Simulation summary

[r2SCAN] Co₃Ir₅ (space group Cmmm): shortest Co–Ir bond length = 2.59 Å, nearest-neighbour spacing d(Ir–Ir) = 2.64 Å